Computed values

Compound	Space group	Method	Remark	Voigt–Reuss–Hill shear modulus [GPa]	Young's modulus (Voigt–Reuss–Hill average) [GPa]	Elastic stiffness constant C11 [GPa]	Elastic stiffness constant C12 [GPa]	Elastic stiffness constant C13 [GPa]	Elastic stiffness constant C33 [GPa]
Mo-Al compound Mo6Al7	R-3m, #166	EAM (force field)	doubtful: it relaxed to a cell whose proportions differ from the given one's by over 8%	68.03	179.6	268.7	127.5	109.4	264.2